formula, space group, case, method, remark, result, experiment
YNbO4, Cmmm, at 12 GPa, r2SCAN, -, hole conductivity effective mass (directional harmonic mean) 2.086 m₀, -
Fe3Ag3Se4, Cm, -, PET-OMat-S (machine-learned potential), without LO-TO splitting, highest Γ-point phonon frequency 230 cm-1, -
Ga4SbAs3, P-43m, -, RPBE+D3, -, calculated energy gap 0.00 eV, "GaAs0.75Sb0.25 (alloy, F-43m): band gap 1.08 eV (film, 300 K, photoemission)"
SrHfCu10, P6/mmm, "+1.5% biaxial strain in the (10-10) plane, other dimensions held", PBEsol, doubtful, mean in-plane normal stress in the tension-positive convention 4.079 GPa, -
NiIn4, Ccce, "+2% biaxial strain in the (001) plane, other dimensions held", PBE, -, electronic DOS in a window of about ±0.4 eV centered on the Fermi energy 0.494 states/eV per atom, -
Al4SbAs3, P-43m, -0.75% biaxial strain in the (001) plane, PBEsol, -, lowest optical-branch frequency at the BZ center (negative for an imaginary mode) 76.60 cm-1, -
Sc2Ge2Te5, P-3m1, -, rev-vdW-DF2, -, mean atomic volume 28.5 Å^3/atom, -
Tl2InGaSe4, I-42m, +1.5% uniaxial strain along [001], PBE, -, unit cell dimension a 8.219 Å; cell length c 6.865 Å; ρ 6.510 g/cm^3; mean NN distance 2.739 Å; minimum first-shell distance around Se 2.479 Å; longest center-to-vertex distance in the Se coordination polyhedron 2.654 Å, -